| Formula | Space group | Case | Functional | Remark | Result |
|---|---|---|---|---|---|
| gas-phase abstraction Co(EtCp)2 + CH3 → Co(cyclo[C(CH2CH2)CHCHCHCH])(EtCp) + CH4 | - | - | ωB97M-V//ωB97X-D3(BJ) | - | Eckart tunneling coefficient of the highest-lying transition state at 100 °C 14; Eckart tunneling coefficient of the highest-lying transition state at 200 °C 4.4; Eckart tunneling coefficient of the highest-lying transition state at 300 °C 2.7; Eckart tunneling coefficient of the highest-lying transition state at 400 °C 2 |
| AlH(CH₃)₂_ad → AlH(CH₃)_ad + CH₃_ad on Ta-precovered Al₃Ta(110) (Al-term., 17.9 Ta_ad/nm²) | - | supercell area of 1.4 nm² | harmonic transition-state theory on RPBE//rev-vdW-DF2 | an adsorbed state may be short-lived; the barrier may be too high, as the path starts above the reactants' lowest state; further bonds break past the saddle | lg(k_rev/s⁻¹) at 300 °C, site-normalised, unit coverages 4.2 |
| single Br atom with free-standing graphene containing one Stone-Wales defect | - | - | HSE06-D3(BJ) on r2SCAN+rVV10 geometries | barely checked against measurements | BE at the most stable site (vs. gas-phase atom, positive if bound) 0.73 eV; deepest-site energy with respect to half a Br₂ molecule 0.42 eV; energy of the most stable site referenced to the pristine-sheet adatom -0.15 eV |
| amorphous mixed oxide of indium, gallium and zinc in the atomic proportions 1:1:2 | - | O atom (bonded to 3 In and 1 Zn; 2.66 Å from the defect) at an O vacancy holding one H (charge +1; as H on metal; the missing O was bonded to 1 In, 1 Ga and 2 Zn; nearest metals Ga at 1.8 Å, Zn at 2.2 Å, In at 2.5 Å, Zn at 2.9 Å and Ga at 3.2 Å) | LAK on r2SCAN geometries | such values missed their lab check; a learned potential made the glass; the sign means little, as η is near 1 | ¹⁷O quadrupole coupling constant (C_Q) 1.69 MHz |
| hexagonal niobium disilicide | P6₂22 | Mg atom occupying a Si lattice site, element-rich limits at μi = μi(pure element) or where a vacancy formation energy reaches zero, other compounds neglected | optB86b-vdW on r2SCAN geometries | not checked against measurements | dissolution energy of Mg from bulk Mg (Nb-rich) 0.53 eV; dissolution energy of Mg from bulk Mg (Si-rich) 1.33 eV |
| Au adatom on freestanding monolayer 2H-WSe₂ under 4% biaxial tensile strain | - | - | rev-vdW-DF2 | its spin or shape changed in this method; such values missed their lab check | (1+/0) CTL above the VBM 0.02 eV; (1+/0) CTL below the CBM 1.07 eV; defect level ε(+1/0) with respect to the vacuum level -5.40 eV; (0/1-) CTL above the VBM 1.16 eV; (0/1-) CTL below the CBM -0.07 eV; defect level ε(0/-1) with respect to the vacuum level -4.26 eV |
| dissociation of adsorbed SiHF₂ into adsorbed SiF₂ and H on Rh(100) | - | - | rev-vdW-DF2 | this method missed its lab check; no saddle was found on the path | E_max(proposed path) − E(adsorbed reactant) 0.00 eV |
| the aqueous cleavage of the Si-O bond of Si(CH=CH2)(CH3)2-OSiH3 (a cluster model of a silylated oxide or low-k film) by H3PO4 | - | 3 further explicit waters, etchant at 1 mol/L, direct path with no adduct | LC-ωPBE-D3(BJ)/SMD//B3LYP-D4 | this method missed its lab check | ΔG(separated reactants → reactant complex) at 25 °C 24.3 kJ mol⁻¹; Gibbs free energy of the transition state (Si–O formation, Si–O cleavage and 3 H transfers) relative to the separated reactants at 25 °C 94.8 kJ mol⁻¹; ΔG of the product complex vs. separated reactants (25 °C) 14.8 kJ mol⁻¹ |
| wet-etch step in which aqueous HF₂⁻ breaks the Si-O bond of the SiO₂ cluster model SiF₃-OSiH₃ | - | 6 extra explicit H2O, [etchant] = 1 M, associative pathway | r2SCAN-D4/SMD//B3LYP-D4 | this method missed its lab check | ΔG‡ at 25 °C (maximum rise in G from the reactants or any prior minimum) 31.5 kJ mol⁻¹; log10 of the per-bond transition state theory rate in s⁻¹ at 25 °C in 1 M etchant 7.3 |
| (101) surface of α-cristobalite SiO₂ with a single-silanol density of 4.9 nm⁻² | - | O atom (bonded to C and Zr; one of 4 alike) of intact adsorbed Zr(OiPr)4, adsorbed at an areal density of 0.61/nm² | r2SCAN on r2SCAN+rVV10 geometries | at best metastable, as a reacted form is lower | ground-state partial charge on O from Bader analysis -1.23 e; atoms-in-molecules (AIM) charge on O with the core vacancy present and its charge counted -0.72 e; Bader electrons gained by the adsorbate upon core-hole creation (overestimates the charge transfer) 0.07; initial-state O 1s CLS range over like atoms (max − min) 0.31 eV |
| HF* → F* + H* elementary step on the (112) facet of tetragonal WSi₂ (Si termination, 12.1 F/nm² precoverage) | - | supercell area of 1.24 nm² | rev-vdW-DF2 | not checked against measurements; the surface itself rearranges; an adsorbed state may be short-lived; the layer has a lower arrangement that the search missed; the search may have missed a lower arrangement of the layer; may include a further rebuilding of the surface | reaction energy relative to isolated adsorbed species, without coadsorbate interactions -0.94 eV |
| an As dangling bond (backed by two Ga) near the interface of Al2O3 on As-terminated GaAs(001) | - | 0.7 Å into the GaAs from interface 1, the upper As-terminated (001) face of GaAs against Al2O3, total charge -1, reaction: As-H + H in a bond of the channel → bare As + H2 | r2SCAN | one path at one site in one model; the bonds that change differ from those named; the H2 is bound to the site; an end point may not be fully relaxed; more than one step, with one saddle converged; the path dips below its end; not checked against measurements | reverse energy barrier 0.46 eV |
| Bi3SbTe6 | R-3m | interstitial Ag, an ordered alloy | r2SCAN+rVV10 with HSE06 band edges + a hydrogenic model with r2SCAN's band mass | a lower state may be missing; spin-orbit coupling matters here, and is left out; less sure for a partly filled d or f shell; this method missed its lab check | (1+/0) CTL above the VBM 0.70 eV; (1+/0) CTL below the CBM 0.00 eV |
| bare Co(0001) | - | ordered monolayer of the sulfonic acid C10H5F17O3S (R-SO3H → RSO3* + ½ H2, R = 1H,1H,2H,2H-perfluorodecyl) | BEEF-vdW on rev-vdW-DF2 geometries | this kind of calculation missed its lab check | surface coverage that minimizes the energy per molecule (out of 2.72, 3.17 and 3.81) 2.72 molecules/nm² |
| tetragonal ruthenia | P4₂/mnm | phosphorus trapped by the ruthenium vacancy, P at a site neighboring 6 O | r2SCAN | run without spin, though r2SCAN would give the crystal moments | Bader charge on P 3.57 e; V_Bader(P) 3.1 Å³ |
| W on Ga's site near the interface of amorphous Al2O3 on β-Ga2O3(-201) | - | 7.0 Å into the β-Ga2O3 from interface 1 | TASK | one site in one model | (+3/+2) charge transition level above the VBM of β-Ga₂O₃ 1.35 eV; (+2/+1) charge transition level above the VBM of β-Ga₂O₃ 2.35 eV; (+1/0) charge transition level above the VBM of β-Ga₂O₃ 3.35 eV |
| amorphous Ga-Zn oxide (Ga:Zn = 1:2) | - | Zn atom (bonded to 4 O; 3.01 Å from the defect) at an O vacancy holding one H (charge -1; as H on metal; the missing O was bonded to 1 Ga and 3 Zn; nearest metals Zn at 1.7 Å, Ga at 1.9 Å, Zn at 1.9 Å, Zn at 2.0 Å and Zn at 3.5 Å) | r2SCAN | not checked against measurements; a learned potential made the glass; it may ionize in a larger cell; metals trap two of the electrons, and in HSE06 such forms are almost never as stable as charge +1; without the cell's charged background, about 0.2 eV higher per unit of positive charge; with the core hole its sign may differ | initial-state contribution to the Zn 1s binding energy shift from the average over Zn atoms in the defect-free film -0.41 eV; change in the atom's initial-state Zn 1s binding energy on introducing the defect 0.01 eV |
| one adsorbed F atom on an W(100) substrate | - | - | transition-state theory on RPBE | the same calculation in r2SCAN+rVV10 missed its lab check on barriers; the prefactor is assumed, and may be tenfold off | hop frequency per pathway in the easiest direction at 25 °C 5.2e+09 s⁻¹; hop frequency per pathway in the easiest direction at 100 °C 2.7e+10 s⁻¹; hop frequency per pathway in the easiest direction at 250 °C 1.9e+11 s⁻¹; hop frequency per pathway in the easiest direction at 400 °C 6.1e+11 s⁻¹ |
| the gas-phase protolysis Si(CH3)3(OH) + H2O → Si(CH3)2(OH)2 + CH4 | - | - | CCSD(T)//ωB97X-D3(BJ) | - | enthalpy of reaction at 298 K -116.4 kJ mol⁻¹ |
| pristine (1-102) face of the α polymorph of Al₂O₃ | - | ordered monolayer of the sulfonic acid C4H10O3S (R-SO3H → RSO3* + H*, R = butyl, H* on a surface anion), packing density 2.74 molecules/nm², 2 per supercell | rev-vdW-DF2 | this kind of calculation missed its lab check; such tilts were far too large | mean θ_tilt (tail axis to surface normal) 63.5 ° |
| amorphous InGaO_x (In/Ga = 1/5) | - | Ga atom (bonded to 4 O; 3.90 Å from the defect) at interstitial H (charge -1; as a hydroxyl; nearest metals Ga at 2.4 Å, In at 2.6 Å, Ga at 2.6 Å, Ga at 2.9 Å and In at 3.2 Å) | r2SCAN | not checked against measurements; a learned potential made the glass; metals trap two of the electrons, and in HSE06 such forms are almost never as stable as charge +1; includes a lasting rearrangement of the glass; without the cell's charged background, about 0.2 eV higher per unit of positive charge; with the core hole its sign may differ | initial-state contribution to the Ga 1s binding energy shift from the average over Ga atoms in the defect-free film 0.17 eV; change in the atom's initial-state Ga 1s binding energy on introducing the defect 0.07 eV |
| wurtzite zinc monoxide | - | F atom occupying an O lattice site paired with an Ag atom occupying a Zn lattice site, charge +1, spin 1/2, about Cs symmetry, nucleus: Zn with 4 O at 1.95 to 1.99 Å, 3.06 Å from the atom with the most spin, mean of 2 alike | DD-PBE0 on HSE06 geometries | - | quadrupole coupling constant of ⁶⁷Zn -8.45 MHz; Voronoi spin population of the atom 0.005 electrons |
| Ta(N(CH₃)₂)5(g) + H₂O₂(g) → Ta(N(CH₃)₂)4(OOH)(g) + HN(CH₃)₂(g) | - | - | r2SCAN-D4//ωB97X-D3(BJ) | the same calculation in ωB97M-V missed its lab check on transition metals' reaction enthalpies | enthalpy of reaction at 298 K -82.2 kJ mol⁻¹ |
| a-In₂O₃ | - | In atom (bonded to 5 O at 2.03 to 2.20 Å), quenched structure 7, no defects | HSE06 on r2SCAN geometries | such values missed their lab check, which had only other elements; a learned potential made the glass | ¹¹⁵In NMR quadrupolar coupling parameter C_Q 273 MHz |
| amorphous mixed oxide of indium, gallium and zinc in the atomic proportions 4:1:1 | - | In atom (bonded to 6 O; 3.64 Å from the defect) at an O vacancy holding one H (charge -1; as H on metal; the missing O was bonded to 3 In and 1 Zn; nearest metals In at 1.9 Å, Zn at 2.2 Å, In at 2.3 Å, In at 2.5 Å and Ga at 3.2 Å) | LAK on r2SCAN geometries | such values missed their lab check, which had only other elements; a learned potential made the glass; it may ionize in a larger cell; metals trap two of the electrons, and in HSE06 such forms are almost never as stable as charge +1 | ¹¹⁵In NMR quadrupolar coupling parameter C_Q 290 MHz |
| fluorinated monoclinic ZrO2(-111), with 18.0 F per nm² | - | reaction Zr(Me2amd)3* + F* → Zr vacancy + ZrF(Me2amd)3(g) (Me2amd = N,N'-dimethylacetamidinate) at a top Zr atom (originally bonded to 6 F; already out on the surface, 6.4 Å from its lattice site), in a rebuilt form of the surface, 1.33 nm² cell | r2SCAN+rVV10 | not checked against measurements; the surface has many rebuilt forms, and lower ones may exist; the surface is metastable, as it has a lower form | desorption energy of the etching product 4.01 eV |
| GaAs(110) (clean surface) | - | surface As atom (bonded to H and 3 Ga; 0.4 Å below the adsorbate-free surface's top heavy atom) beside the adsorbed product of the step H2S → SH* + H* (H2S dissociates at a bond to H), adsorbed at an areal density of 0.74/nm² | HSE06 ΔSCF on r2SCAN+rVV10 geometries | its lab check passed, but had no case like this; its calibration, in a metal, may not carry over; the product may have lower forms | BE(As 3d5/2) relative to E_vac of the surface prior to adsorption (single-line experimental calibration) 46.35 eV |
| Mg-Si co-doped h-BN-like GaN (16.7% Mg, 16.7% Si of cation sites), constrained to be planar | - | pinned to the wurtzite polymorph's (0001) surface mesh, biaxial in-plane strain of -2%, cation disorder from a single Ga₃₂Mg₈Si₈N₄₈ SQS | r2SCAN | not checked against measurements | unit-cell parameter a 3.108 Å; cell parameter c 5.395 Å |
| HF/H₃O⁺ etching of the Ge-H bond of the GeH₂(SiH₃)-H cluster (model for SiGe) in water | - | 3 extra explicit H2O, [preassociated etchant] = 1 M, direct route, no adduct | DLPNO-CCSD(T)/CBS//B3LYP-D4 plus ωB97M-V/SMD solvation | this method missed its lab check | ΔG(separated reactants → reactant complex) at 25 °C 35.0 kJ mol⁻¹; free energy change at 25 °C from the separate reactants to the transition state for Ge-F bond making, Ge-H bond breaking and 3 H transfers 148.9 kJ mol⁻¹; ΔG of the product complex vs. separated reactants (25 °C) 16.4 kJ mol⁻¹ |
| zinc-blende-type AlN alloyed with Y at a cation fraction of 16.7% | - | zero pressure, one Al₄₀Y₈N₄₈ SQS | PBEsol | not checked against measurements | E − Ewz 42.8 meV per formula unit |
| uncovered (111) face of iridium | - | band of the Si-H stretch of SiH bonded to three Ir (one mode per cell) at the reacting site after the step SiH3* → SiH2* + H* (earlier: SiH4 dissociates at its bond to H), 1.0 nm² surface cell | PBEsol | one H had left the Si atom beforehand, which the equation doesn't show; the product may have lower forms | bond length averaged over the stretching bonds 1.496 Å |
| prereactive complex in the gas-phase abstraction reaction of Pt(CH₃)₂(CO)₂ with CH₃ forming Pt(CH₂)(CH₃)(CO)₂ and CH₄ | - | in the doublet electronic state | PBE0-D3(BJ)//ωB97X-D3(BJ) | not checked against measurements | H_rel (298 K, separated reactants as zero) -21.7 kJ mol⁻¹ |